DFT results

| formula | case | theory | remark | A_iso(⁶⁷Zn) [MHz] | principal ⁶⁷Zn HFCC (smallest in magnitude) [MHz] | ⁶⁷Zn HFC tensor principal value of intermediate magnitude [MHz] | largest-magnitude principal component of the zinc-67 hyperfine interaction [MHz] |
|---|---|---|---|---|---|---|---|
| amorphous InGaZnO4 (cooled at 3 K/ps) | Zn atom (neighbours O at 1.90, 1.93 and 2.04 Å; H at 1.71 Å; nearest metal Zn at 2.79 Å; 1.71 Å from the defect) at interstitial H (charge 0; as H on metal; nearest metals Zn at 1.7 Å, Zn at 1.7 Å, Ga at 2.8 Å, In at 3.1 Å and In at 3.2 Å) | LAK on r2SCAN geometries | a learned potential made the glass; the structure isn't a minimum in HSE06; the isotropic part lacks core polarization; this form is never the stable one in HSE06 | 1.0 | -1.0 | -11.5 | 15.4 |